Simulation summary

r²SCAN run on amorphous Ga-Zn oxide (Ga:Zn = 5:1), Ga atom (with a share of the trapped electrons; neighbours O at 1.87, 1.88 and 1.93 Å; nearest metal Ga at 2.40 Å; 1.57 Å from the defect) at an O vacancy (charge 0; the missing O was bonded to 3 Ga; nearest metals Ga at 1.4 Å, Ga at 1.6 Å, Ga at 2.6 Å, Ga at 3.3 Å and Ga at 3.3 Å) (remark: a learned potential made the glass; includes a lasting rearrangement of the glass) finished: number of s electrons gained within the atom's sphere on introducing the defect = 0.09
r2SCAN on r2SCAN+rVV10 geometries run on clean m-HfO₂(001), surface Hf atom (bonded to 6 O; 0.9 Å below the adsorbate-free surface's top heavy atom) beside reacted HCOOH (split into CHO2 (on Hf) and H (on O)), surface concentration Γ = 0.95 nm⁻² (remark: the surface is metastable, as it has a lower form; other products may be lower) finished: ground-state q_Bader(Hf) = 2.65 e, Bader charge of Hf with the core hole (hole charge included) = 2.79 e
harmonic transition-state theory on optB88-vdW//rev-vdW-DF2 run on the reaction Al(CH3CH(CH2)CH3)3* → Al(CH3CH(CH2)CH3)2* + CH3CH(CH2)CH3* on Al-terminated θ-CuAl2(001) precovered with 1.6 hfac per nm², 1.83 nm² cell, hfac: hexafluoroacetylacetonate (remark: the same calculation in rev-vdW-DF2 missed its lab check on clean surfaces' barriers; the surface itself rearranges; it may split as it lands; the barrier may be far too high, as the top wasn't joined to the reactant; no saddle, as the path falls straight to the products; may be too fast, as any rise to the separated fragments isn't counted) finished: base-10 logarithm of the forward reaction rate constant in s⁻¹ at 200 °C = 4.8, base-10 logarithm of the forward reaction rate constant in s⁻¹ at 300 °C = 5.7, base-10 logarithm of the forward reaction rate constant in s⁻¹ at 400 °C = 6.4
TASK on r2SCAN geometries run on ZnSe:Al (F-43m, N_Al = 3.4×10²⁰ cm⁻³, 1.56% of Zn sites), neutral dopants arranged periodically, fixed undoped r2SCAN cell, without spin-orbit interaction (remark: not checked against measurements) finished: Fermi energy EF above the conduction-band minimum (CBM) = 0.763 eV
r2SCAN+rVV10 run on otherwise clean AlN(10-10), reaction AlCl3(g) + NH2* → NH(AlCl2)* + HCl(g) (exchange with a surface group; the two bonds swap partners) at a surface Al atom, H on an adjacent N atom, 1.23 nm² surface cell finished: final length of the Al-N bond formed in the reaction = 1.90 Å
DD-r2SCAN run on periclase (magnesium oxide), Rh-on-Mg substitution, net magnetization 0 μB (q = +1), 1 μB (q = 0) (remark: such barriers missed their lab check, and real ones can be far lower) finished: Marcus activation energy for electron capture by the defect in charge state +1 = 0.77 eV, classical barrier to hole trapping by the defect in charge state 0, from configuration-coordinate curves = 1.65 eV, Marcus-theory energy barrier to hole capture, initial charge 0 = 1.16 eV
rev-vdW-DF2 run on loss of the acetylacetonate ligand from Al(acac)I2* giving AlI₂* + acac* on Al-terminated Ni₂Al₃(10-11), acac: acetylacetonate (remark: DFT didn't follow the whole path) finished: stretched Al-O bond length in the TS geometry (bond breaking) = 2.42 Å, transition-state imaginary-mode wavenumber with immobile slab atoms, sign dropped = 96 cm-1, net Bader charge of the adsorbate at the transition state = -3.06 e, zero-point vibrational energy correction to the forward reaction barrier = -0.02 eV
rev-vdW-DF2 run on loss of one H atom from adsorbed CH₃CNC(CH₂)CH₂ to the Co/Si-terminated CoSi₂(110) surface, leaving CH₂C(CH₂)NCCH₂* and H* (remark: this method missed its lab check; the surface itself rearranges) finished: Ea from the adsorbed reactant = 0.58 eV
rev-vdW-DF2 run on the reaction TaCl* → Ta* + Cl* on Si-terminated TaSi2(10-12) precovered with 15.7 Si per nm², 1.53 nm² cell (remark: this method missed its lab check on clean surfaces' barriers; the layer has a lower arrangement that the search missed; the surface itself rearranges; the layer rearranges into a higher form than its reference, and a lower one may exist; the layer is metastable; only an estimate, as no saddle converged) finished: transition-state destabilization relative to the clean surface, both energies referenced to the gas (positive = less stable) = -1.32 eV
ωB97X-D3(BJ) run on transition state for gas-phase ligand exchange between Pt(CH₃)Cl(CO)₂ and Al(CH₃)₃ to give Pt(CH₃)₂(CO)₂ and Al(CH₃)₂Cl, reaction path with 2S+1 = 1 finished: magnitude of ν_imag = 130 cm-1, overall charge on the first reactant's atoms by Hirshfeld (stockholder) partitioning = 0.27 e
r²SCAN run on quartz-type germanium dioxide, O monovacancy paired with an Al-on-Ge substitution, in the q = +1 charge state finished: Bader charge on a single O atom at 4.7 Å from the defect centre = -1.23 e, Bader charge on a single O atom at 4.8 Å from the defect centre = -1.37 e, Bader charge on a single Ge atom at 4.8 Å from the defect centre = 2.50 e, Bader charge on a single O atom at 5.2 Å from the defect centre = -1.28 e, Bader charge on a single Ge atom at 6.2 Å from the defect centre = 2.50 e
r²SCAN run on Ru self-diffusion along the coincidence interface of Ru(0001) with Al-terminated α-Al2O3(0001), matched at 3:1 surface cells, rotated by 30°, Al2O3 strained by -1.6% and -1.6% (remark: this method missed its lab check; an idealized interface; the cell's two interfaces act on each other across the thin layer) finished: E_f(Ru_i) = 4.09 eV